Computed values

When the (11-20) surface of SrMg2Bi2 [P-3m1] (9.6 Å film) is calculated with hybrid DFT (HSE06), the ionization energy is 4.30 eV.

When the (100) surface of NaYBi [I4/mmm] (4.8 Å film) is calculated with DFT (PBEsol), the ionization energy is 2.86 eV.